Calculated properties

TaF$_{5}$ on Al$_{3}$Ta(110) with Al termination and an I precoverage of 2.9 per nm², 1.4 nm² cell by rev-vdW-DF2 (remark: an adsorbed state may be short-lived) → shortest bond from adsorbate Ta to surface Ta 2.70 Å, nearest-neighbour Ta_ads–Al_surf distance 2.99 Å, nearest-neighbour F_ads–Al_surf distance 1.80 Å, maximum Ta-F bond length within the adsorbate 2.21 Å